Calculated properties

At the HSE06//r2SCAN+rVV10 level, the reaction O(surface) + 1/2 S2(g) → S(surface) + 1/2 O2(g) on initially bare tetragonal SrTiO3(001), TiO2-ended, after replacing 14.9 O per nm² by S (1.21 nm² cell) (remark: not checked against measurements; a rebuilt layer, which a real surface needn't reach) shows a mean reaction energy (from zero up to this coverage) of 1.78 eV. At the HISS level, the point defect Co_{Sn} in rutile SnO2 (No. 136) (spin-polarized, total moment 1 μB at charge state 0 and 2 μB at charge state -1, not the lowest-energy structure but a metastable one at charge state -1) (remark: a lower electronic state was found; such values missed their lab check) shows a vertical emission energy if radiative (electron capture at charge 0) of 1.30 eV, a vertical photoionization energy (electron release from charge -1) of 3.25 eV, a vertical emission energy if radiative (hole capture at charge -1) of 0.80 eV and a vertical photoionization energy (hole release from charge 0) of 2.75 eV. According to HSE06 on r2SCAN geometries, a Zn atom (bonded to 4 O; 2.32 Å from the defect) at an O vacancy holding two H (charge 0; as two H on metals; the missing O was bonded to 1 In and 2 Ga; nearest metals Ga at 2.0 Å, Ga at 2.2 Å, In at 2.7 Å, In at 3.4 Å and In at 3.6 Å) in amorphous multicomponent oxide with In, Ga and Zn cations in a mole ratio of 3:1:1 (remark: such values missed their lab check; a learned potential made the glass) has a quadrupole coupling C_Q of ⁶⁷Zn of -34.8 MHz. At the HSE06 level, an O vacancy with added F near the interface of amorphous Al2O3 on amorphous SiO2 (2.6 Å into the amorphous Al2O3 from interface 1) (remark: one site in one model; a nearby site is lower; a lower state of another sort isn't counted; a lower structure may be missing; not checked against measurements) shows a binding energy (positive if bound) relative to interstitial F 5.1 Å into the amorphous Al2O3 (Fermi level at the VBM of amorphous Al2O3) of 2.41 eV and a binding energy (positive if bound) relative to interstitial F 5.1 Å into the amorphous Al2O3 (Fermi level at mid-gap of amorphous Al2O3) of 2.41 eV.